[PBEsol ΔSCF on r2SCAN+rVV10 geometries] α-cristobalite SiO2(101) with 4.9 single silanols per nm², C atom (in C4H10BO2; bonded to 3 H and C; one of 2 alike) of the adsorbed product of the step O-H* + B(OEt)3 → O-B(OEt)2* + EtOH, coverage 0.61 per nm² (remark: not checked against measurements; the product may have lower forms): core-level C 1s binding-energy shift (relative to C bonded to 3 H and C in gaseous B(OEt)3) = -0.24 eV